First-principles data

* 4H-silicon carbide, F at the C position paired with a missing C atom (F_C–v_C), on the quasi-cubic site of C and the quasi-cubic site of C, net spin 1 μB at charge 0 and 0 μB at charge -1: DD-r²SCAN (remark: such values missed their lab check) E_rel (q = 0, from the q = -1 geometry) 0.71 eV, E_rel (q = -1, from the q = 0 geometry) 0.63 eV
* single yttrium atom on the (100) face of gold: transition-state theory on r²SCAN+rVV10 (remark: this method missed its lab check on barriers; the adatom is metastable, as it's lower once it enters or rearranges the surface; the prefactor is assumed, and may be tenfold off; only a scale, as the barrier is under 3 kT) adatom-surface atom exchange rate per path at 100 °C 1.7e+11 s⁻¹, adatom-surface atom exchange rate per path at 250 °C 3.7e+11 s⁻¹, adatom-surface atom exchange rate per path at 400 °C 5.8e+11 s⁻¹